Compound  Space group  System  Method  Remark  Change in volume [%]
NbYCS  R3m, rhombohedral  at 1.5 GPa  r2SCAN  -  -0.973
YLaMgO4  I4mm, tetragonal  at 4 GPa  r2SCAN  -  -2.435
LiLaTi2O6  I-42m  at 3 GPa  r2SCAN  -  -1.671
Ge2SSe  R-3m  at 6 GPa  PBE  -  -7.882
GaIn6SbAs6  R3m, rhombohedral  at 1 GPa  r2SCAN  -  -1.683
SnZrHfS6  P3m1, trigonal  at 6 GPa  PBE  -  -7.235
CrTi4N5  R-3m, rhombohedral  at 12 GPa  PBE  -  -4.014
Pd3Nb4P8  P-4m2, tetragonal  at 9 GPa  PBE  -  -4.906
Al2SnCuS5  P3m1, trigonal  at 2 GPa  rev-vdW-DF2  -  -3.557
Y2SrTiO6  R32  at 8 GPa  PBEsol  -  -6.932
AgInSi2O6  I-42m, tetragonal  at 4 GPa  PBE  -  -1.763
Co2Fe  P-6m2, hexagonal  at 4 GPa  PBEsol  doubtful: the cells may be in different spin or electronic states, so their differences needn't come from the stated change  -4.025
Al2NiCo  P4/mmm, tetragonal  at 1.5 GPa  PBEsol  -  -0.809
Ge2SiC  P3m1, trigonal  at 0.5 GPa  rev-vdW-DF2  -  -0.941
Al2GaSb3  P3m1, trigonal  at 4 GPa  PBEsol  -  -6.272
Nb2Ta2CN3  I4/mmm, tetragonal  at 5 GPa  r2SCAN  -  -1.462
Sn2BiLiO6  R3, rhombohedral  at 8 GPa  PBEsol  -  -5.760
ReMoW2S8  P-6m2, hexagonal  at 1 GPa  r²SCAN+D3(BJ)  -  -2.060
CuAg3Cl2Br2  R-3m, rhombohedral  at 1 GPa  PBE  -  -2.234
natisite-type TiLi2GeO5  -  at 5 GPa  PBEsol  -  -4.807
GaIn2ScN4  P3m1, trigonal  at 10 GPa  PBE  -  -6.284
Sn2SSe2Te  P3m1  at 2 GPa  PBE+D3(BJ)  -  -4.883
CdHg3S2Te2  P4/mmm, tetragonal  at 3 GPa  PBE  -  -5.026
Al3InP2As2  R3m, rhombohedral  at 4 GPa  PBEsol  -  -4.752
Hf2WSiO8  P3m1, trigonal  at 2 GPa  PBEsol  -  -2.019
VWO5  I4mm  at 2.5 GPa  r2SCAN  -  -1.735
ZnPbSe2  P3m1, trigonal  at 2 GPa  PBE  -  -5.426
AuNaBr2  R-3m, rhombohedral  at 1 GPa  r2SCAN  -  -2.800
cinnabar-type HgTe  -  at 1 GPa  PBEsol  -  -2.986
CsW3O9  P6/mmm  at 2.5 GPa  PBEsol  -  -1.308
ZnSiN2  P-6m2, hexagonal  at 6 GPa  PBE+D3(BJ)  -  -5.071
Mg3H4Se5  P-3m1  at 2 GPa  PBE+D3(BJ)  -  -6.016